Calculated properties

When ZnBeSi₂As₄ in I4̄2m is calculated with HSE06, the lattice thermal conductivity along a at 300 K by the Boltzmann equation in HSE06 is 45.55 W/(m K), the lattice thermal conductivity along b at 300 K by the Boltzmann equation in HSE06 is 45.55 W/(m K), the lattice thermal conductivity along c at 300 K by the Boltzmann equation in HSE06 is 36.56 W/(m K), the free path beyond which half of the heat is carried at 300 K by the Boltzmann equation in HSE06 is 438.6 nm, the mean lattice thermal conductivity with one isotope of each element at 300 K by the Boltzmann equation in HSE06 is 44.89 W/(m K) and the share of the heat-carrying phonons' scattering that is by four-phonon collisions at 300 K by the Boltzmann equation in HSE06 is 8.0 %. When FeAs₂O₆ in P3̄1m is calculated with HSE06 (remark: without scattering by spins), the lattice thermal conductivity along a at 300 K by the Boltzmann equation in HSE06 is 21.83 W/(m K), the lattice thermal conductivity along b at 300 K by the Boltzmann equation in HSE06 is 20.74 W/(m K), the lattice thermal conductivity along c at 300 K by the Boltzmann equation in HSE06 is 8.07 W/(m K), the mean lattice thermal conductivity with one isotope of each element at 300 K by the Boltzmann equation in HSE06 is 16.93 W/(m K) and the lattice thermal conductivity in its best direction at 300 K by the Boltzmann equation in HSE06 is 21.83 W/(m K). When Al₄GdNd₃O₁₂ in Pm is calculated with HSE06 (remark: without scattering by spins), the lattice thermal conductivity along a at 300 K by the Boltzmann equation in HSE06 is 7.30 W/(m K), the lattice thermal conductivity along b at 300 K by the Boltzmann equation in HSE06 is 6.27 W/(m K), the lattice thermal conductivity along c at 300 K by the Boltzmann equation in HSE06 is 7.90 W/(m K), the mean lattice thermal conductivity with one isotope of each element at 300 K by the Boltzmann equation in HSE06 is 7.19 W/(m K) and the lattice thermal conductivity in its best direction at 300 K by the Boltzmann equation in HSE06 is 7.90 W/(m K). We ran HSE06 on Nb₃TiO₆ in R3̄ and found that its lattice thermal conductivity along a at 300 K by the Boltzmann equation in HSE06 is 11.98 W/(m K), its lattice thermal conductivity along b at 300 K by the Boltzmann equation in HSE06 is 11.98 W/(m K), its lattice thermal conductivity along c at 300 K by the Boltzmann equation in HSE06 is 13.72 W/(m K), its free path beyond which half of the heat is carried at 300 K by the Boltzmann equation in HSE06 is 108.3 nm, its mean lattice thermal conductivity with one isotope of each element at 300 K by the Boltzmann equation in HSE06 is 12.57 W/(m K) and its share of the heat-carrying phonons' scattering that is by four-phonon collisions at 300 K by the Boltzmann equation in HSE06 is 2.5 %.